Calculated properties

We ran rVV10 on HfSnS3Se in Pm, no. 6 (remark: without LO-TO splitting) and found that its highest optical phonon frequency at Γ is 308 cm^-1.

When Pd2CuSn4 intermetallic in R-3m, no. 166 (at 1 GPa) is calculated with PET-OMAD-S (machine-learned potential) (remark: without LO-TO splitting), the highest optical phonon frequency at Γ is 230 cm^-1.

When Ta2Si (tantalum silicide) in I4/mcm, no. 140 (under biaxial strain of -1.5% in the (001) plane) is calculated with PET-OMAD-S (machine-learned potential) (remark: without LO-TO splitting), the highest optical phonon frequency at Γ is 403 cm^-1.

When Ni3AgN (nickel silver nitride) in Pm-3m, no. 221 (under biaxial strain of -3% in the (001) plane) is calculated with PBEsol (remark: without LO-TO splitting), the highest optical phonon frequency at Γ is 646 cm^-1.

We ran HSE06 on GePb2Si2C4Sn in P1, no. 1 (+1% strain applied along the [001] axis) (remark: without LO-TO splitting) and found that its highest optical phonon frequency at Γ is 738 cm^-1.

When CsSnCl3 (cesium tin chloride) in I4/mcm, no. 140 (with the lattice vectors of CsSnBr3) is calculated with LDA (remark: without LO-TO splitting), the highest optical phonon frequency at Γ is 208 cm^-1.

When Al3As2Sb in I-4m2, no. 119 (at 2 GPa) is calculated with PBEsol (remark: without LO-TO splitting), the highest optical phonon frequency at Γ is 376 cm^-1.

We ran MACE-MPA-0 (machine-learned potential) on SnSi7C2Ge6 in Imm2 (remark: without LO-TO splitting) and found that its highest optical phonon frequency at Γ is 472 cm^-1.

When BaSeO3 in P21/m, no. 11 is calculated with PET-OMAD-S (machine-learned potential) (remark: without LO-TO splitting), the highest optical phonon frequency at Γ is 777 cm^-1.

We ran r2SCAN on AlNbO4 in I41md (remark: without LO-TO splitting) and found that its highest optical phonon frequency at Γ is 866 cm^-1.

When Ga2AlAsSb2 in I-4m2 is calculated with PBEsol (remark: without LO-TO splitting), the highest optical phonon frequency at Γ is 265 cm^-1.

When AgZnNO4 in I-4, no. 82 is calculated with PBEsol (remark: without LO-TO splitting), the highest optical phonon frequency at Γ is 867 cm^-1.

We ran PBEsol on Pb3MgS2Se2 in R-3m, no. 166 (remark: without LO-TO splitting) and found that its highest optical phonon frequency at Γ is 244 cm^-1.

When InGa2BAs4 in Pm, no. 6 is calculated with r2SCAN (remark: without LO-TO splitting), the highest optical phonon frequency at Γ is 553 cm^-1.

We ran PBEsol on RuPdO2 (ruthenium palladium oxide) in R-3m, no. 166 (remark: without LO-TO splitting) and found that its highest optical phonon frequency at Γ is 642 cm^-1.

When LaRu2In2B (lanthanum ruthenium indium boride) in P4/mmm, no. 123 is calculated with PET-OMat-S (machine-learned potential) (remark: without LO-TO splitting), the highest optical phonon frequency at Γ is 443 cm^-1.

When BaZrF6 in Cmme (+1.5% biaxial strain in the (001) plane) is calculated with r2SCAN (remark: without LO-TO splitting), the highest optical phonon frequency at Γ is 552 cm^-1.

When AuSi (gold silicide) in Immm, no. 71 (with the lattice vectors of CuSi) is calculated with HSE06 (remark: without LO-TO splitting), the highest optical phonon frequency at Γ is 590 cm^-1.

When YMn2Zn in R3m is calculated with PET-OMat-S (machine-learned potential) (remark: without LO-TO splitting), the highest optical phonon frequency at Γ is 263 cm^-1.

When BaTe (barium telluride) in Pm-3m, no. 221 (under biaxial strain of -1% in the (001) plane) is calculated with PBEsol (remark: without LO-TO splitting), the highest optical phonon frequency at Γ is 76 cm^-1.

When InGa6As5Sb2 in Imm2, no. 44 is calculated with PBEsol (remark: without LO-TO splitting), the highest optical phonon frequency at Γ is 259 cm^-1.

We ran PET-OMat-S (machine-learned potential) on Y3IrZn2Al3 intermetallic in P-62m, no. 189 (remark: without LO-TO splitting) and found that its highest optical phonon frequency at Γ is 305 cm^-1.

When Ti3Pd in Pm-3n is calculated with r2SCAN (remark: without LO-TO splitting), the highest optical phonon frequency at Γ is 295 cm^-1.

We ran WC on Hf3N4 in R-3m (remark: without LO-TO splitting) and found that its highest optical phonon frequency at Γ is 725 cm^-1.

When InAlP2 in I-42d (+3% biaxial strain in the (001) plane) is calculated with PBEsol (remark: without LO-TO splitting), the highest optical phonon frequency at Γ is 417 cm^-1.

We ran PBEsol on Hf2CS in R-3m (remark: without LO-TO splitting) and found that its highest optical phonon frequency at Γ is 604 cm^-1.

When Mg3HgTe4 (magnesium mercury telluride) in P-43m, no. 215 (-1.5% strain applied along the [001] axis) is calculated with PET-OMat-S (machine-learned potential) (remark: without LO-TO splitting), the highest optical phonon frequency at Γ is 257 cm^-1.

We ran rev-vdW-DF2 on Li3Cl2At in Imm2, no. 44 (remark: without LO-TO splitting) and found that its highest optical phonon frequency at Γ is 377 cm^-1.

We ran PET-OMAD-S (machine-learned potential) on Be3ZnS2Se2 in R3m, no. 160 (remark: without LO-TO splitting) and found that its highest optical phonon frequency at Γ is 596 cm^-1.

We ran PBEsol on LaRh2B2C in I4/mmm, no. 139 (remark: without LO-TO splitting) and found that its highest optical phonon frequency at Γ is 1225 cm^-1.

When Zr2MoPd in P4/mmm (on the lattice of Ti2MoPd) is calculated with r2SCAN (remark: without LO-TO splitting), the highest optical phonon frequency at Γ is 285 cm^-1.

When Sr6Se3TeS2 in C2/m is calculated with PET-OMAD-S (machine-learned potential) (remark: without LO-TO splitting), the highest optical phonon frequency at Γ is 203 cm^-1.